Computed values

Compound & System & Functional & Remark & Length of the new H-C bond in the product [Å] & Length of the new Ru-H bond in the product [Å] \\
\hline
amorphous Al$_2$O$_3$ (7.2 OH·nm⁻²) following chemisorption of Ru(chd)(CO)$_3$ as Ru(chd)(CO)$_2$* + CO & reaction Ru(chd)(CO)2* + H2 → RuH(CO)2(chd·H)* (and then RuC8H10O2 leaves to the gas), 1.11 nm² cell & r2SCAN+rVV10 & one patch of a glass that a learned potential made; the path runs on past a lower product; the slab has a lower form & 1.19 & 1.59 \\
hydroxylated monoclinic ZrO2(-111), with 4.5 bridging OH per nm², carrying the product of Ru(C6H6)(chd) → Ru(C6H6)* + chd & reaction Ru(C6H6)* + H2 → RuH(C6H6·H)*, 1.33 nm² cell & r2SCAN+rVV10 & the path runs on past a lower product & 1.29 & 1.63 \\